Simulation summary

* otherwise hydrogen-terminated Si(110) surface, band of the bend of SiH bonded to three Si (4 modes per cell) at the reacting site before the step GeH3* → GeH* + H2(g) (at two bonded surface atoms (Si-GeH3 and Si-H)), A$_{cell}$ = 1.3 nm²: r²SCAN+rVV10 intensity-weighted harmonic frequency ΣI_iω_i/ΣI_i 635 cm^-1, harmonic band position after H → D exchange 472 cm^-1
* amorphous InGaZnO$_{4}$ cooled from the melt at 270 K/ps, In atom (neighbours O at 2.11, 2.20, 2.22 and 2.49 Å; nearest metal Zn at 2.80 Å; 3.05 Å from the defect) with the most spin in its sphere at an O vacancy holding one H (charge 0; as H on metal; the missing O was bonded to 2 In and 2 Zn; nearest metals Zn at 1.7 Å, Zn at 1.7 Å, In at 2.7 Å, Ga at 3.0 Å and In at 3.2 Å): LAK on r²SCAN geometries (remark: a learned potential made the glass; the structure isn't a minimum in HSE06; it may ionize in a larger cell; this form is never the stable one in HSE06) atomic s spin population ρ$_{s}$ in the PAW sphere 0.192 electrons, atomic p spin population (PAW sphere) 0.085 electrons, on-site d spin population (PAW sphere) -0.004 electrons